Calculated properties

* bare Mo(110) slab, S atom (bonded to 4 Mo of the surface) of adsorbed atomic S, at a coverage of 0.89/nm²: RPBE ΔSCF on r2SCAN+rVV10 geometries (remark: not checked against measurements) core-level S 2p3/2 binding-energy shift (relative to S bonded to 2 H in gaseous H2S, after adding the adsorbate-free surface's work function) -4.05 eV
* hydroxylated m-ZrO2(-111) at a bridging OH coverage of 4.5 nm⁻², S atom (bonded to H and C, and to Zr of the surface; donating an H bond to O) of intact adsorbed MeSH, at a coverage of 0.75/nm²: r2SCAN ΔSCF on r2SCAN+rVV10 geometries (remark: not checked against measurements; at best metastable, as a reacted form is lower) core-level S 2p3/2 binding-energy shift (relative to S bonded to H and C in gaseous MeSH) -0.93 eV, initial-state part of the S 2p3/2 shift (relative to S bonded to H and C in gaseous MeSH) 0.71 eV, final-state (screening) part of the S 2p3/2 shift (relative to S bonded to H and C in gaseous MeSH) -1.64 eV